DFT-r2SCAN gives a neutral Ca vacancy in CaAuAl (Pnma) (24-atom cell) an average nearest-neighbor outward relaxation at the defect site of -0.033 Å and a displacement d$_{max}$ of the most displaced host atom of 0.192 Å.